First-principles data

Compound  Case  Theory  Remark  Energy relative to the wurtzite film [meV per formula unit]
layered hexagonal (held flat) AlN with O on 6.25% of the anion sites and compensating vacancies on 2.08% of the cation sites  clamped to the wurtzite phase's (0001) plane at -3% biaxial strain, Al47N45O3 cell  LDA  not checked against measurements  629.9